First-principles data

At the r2SCAN+U+rVV10 level, RbNiI$_3$ (rubidium nickel iodide) (P6$_3$/mmc) shows a computed direct gap E$_g$^dir of 1.74 eV and a computed E$_g$^SOC of 1.64 eV. According to HSE06 hybrid DFT, BiMnIn2Se6 (C2/c) has a computed energy gap for one spin direction of 2.10 eV. According to r2SCAN meta-GGA, Tb3WB7 (Cmcm) (remark: 4f levels left out) has a computed band gap E$_g$ of 0.00 eV. At the r2SCAN+rVV10 level, C8H15F6N2P (P21/m) shows an electron effective mass along a direction 6° from [001] of 3.8 m0, a b-axis electron effective mass of 10 m0 and an effective electron mass at 6° to the a* axis of 30 m0. At the r2SCAN meta-GGA level, Hf$_2$CrB$_6$ (hafnium chromium boride) (P6/mmm) shows a reflectivity (450 nm) of 46 %, a reflectivity (550 nm) of 44 %, a reflectivity (633 nm) of 45 % and a reflectivity (650 nm) of 46 %. According to r2SCAN meta-GGA, Ag3Au4Ga (I4/mmm) has a C$_{11}$ of 143 GPa, a C$_{12}$ of 108 GPa, a C$_{13}$ of 116 GPa, a C$_{33}$ of 146 GPa, a C$_{44}$ of 41.3 GPa and a C$_{66}$ of 16.7 GPa. At the r2SCAN meta-GGA level, Y3MgIn (Cmcm) shows a logarithmic volume derivative of the magnetic moment of -0.07 and a bulk modulus of 51.3 GPa. At the r2SCAN meta-GGA level, ScMg$_4$Pt$_{15}$ intermetallic (P4/mmm) shows a shortest Mg–Pt distance of 2.77 Å, a shortest Pt–Pt distance of 2.78 Å and a shortest Sc–Pt distance of 2.79 Å.